tetragonal Ga2NiRhLa (P4/nmm, tetragonal), neutral point defect Vac_Ga (5-fold site), calculated in a cell of 30 atoms | PBEsol | N(E) within ~0.4 eV of EF 0.593 states/eV per atom
TiMo3S5Se3 (P3m1) | r2SCAN+D3(BJ) | N(E) within ~0.4 eV of EF 0.134 states/eV per atom
rhombohedral SnGaRu2Sc4 (R-3m, rhombohedral), neutral point defect Vac_Sn, calculated in a cell of 32 atoms | PBEsol | N(E) within ~0.4 eV of EF 0.557 states/eV per atom
trigonal Pd3MnMg2 (P-3m1, trigonal), neutral point defect Mg_Mn, calculated in a cell of 36 atoms | r²SCAN (remark: not the ground state) | N(E) within ~0.4 eV of EF 0.394 states/eV per atom | spin polarisation near the Fermi level -14.70 % | total spin magnetic moment of the cell 22.89 μ_B | maximum spin magnetic moment on a single atom 4.144 μ_B
monoclinic Ge5SiC2 (Pm, monoclinic) | r²SCAN | N(E) within ~0.4 eV of EF 0.137 states/eV per atom
trigonal WTaSe2Te2 (P3m1, trigonal), neutral point defect Vac_Te (site 3 of 4), calculated in a cell of 36 atoms | HSE06 | N(E) within ~0.4 eV of EF 0.326 states/eV per atom
rhombohedral Zr2MgN (R3m, rhombohedral), neutral point defect O_i, calculated in a cell of 28 atoms | r²SCAN | N(E) within ~0.4 eV of EF 0.531 states/eV per atom
orthorhombic B5N4As (Imm2, orthorhombic) | PBEsol | N(E) within ~0.4 eV of EF 0.042 states/eV per atom
monoclinic Al6GaZn5Hf4 (Cm, monoclinic), well-separated dopants | PBEsol (remark: doubtful: the average over energy may be far from the value at the Fermi level itself, and can even change the other way) | N(E) within ~0.4 eV of EF 0.273 states/eV per atom
tetragonal Ir2BaB2 (I4/mmm, tetragonal) | r2SCAN+rVV10 | N(E) within ~0.4 eV of EF 0.262 states/eV per atom
rhombohedral Nb2Ta2Hf (R-3m, rhombohedral), neutral point defect Ta_Hf, calculated in a cell of 35 atoms | MGGAC | N(E) within ~0.4 eV of EF 1.291 states/eV per atom
trigonal Nb2V2C3Si (P3m1, trigonal), point defect Ta_V (site 3 of 4), 8.33% Ta doping | MS-PBEl | N(E) within ~0.4 eV of EF 0.514 states/eV per atom